Computed values

RPBE gives S diffusion along the coincidence interface of Cu(111) with Ta-terminated trigonal Ta2N(0001) (commensurate 13:9 interface supercell, rotated 13.9°, Ta₂N strained -1.2%/-1.2%) (remark: the same calculation in r2SCAN missed its lab check; an idealized interface) a ΔE for moving the solute from its most stable bulk Cu site to the segregation site (negative = downhill) of -1.07 eV.
PBEsol predicts that N diffusion along the Σ17 (410)[001] symmetric tilt grain boundary in fcc Cu (remark: the same calculation in r2SCAN missed its lab check) has a ΔE for moving the solute from its most stable bulk Cu site to the segregation site (negative = downhill) of -1.02 eV.